Computed values

Ba2IrGaN (space group P4/mmm) was studied in hybrid DFT (HSE06), where its formation energy per atom equals -0.41 eV atom⁻¹.

Within TASK, a substitutional Ti impurity at the In site (Ti_In) in indium monosulfide (space group Pnnm) (dopant: Ti, 25%) is found to have a net spin magnetisation per cell of 1 μB and a largest single-site spin moment (m_max) of 0.841 μB.

The (111) surface of Ca2Rh (space group Fm-3m) (3.9 Å film) was studied in DFT (r2SCAN), where its WF equals 2.68 eV.

Within DFT (r2SCAN), CoCuNiS4 (space group Imma) is found to have a DOS near EF (about ±0.4 eV) of 0.349 states/eV per atom.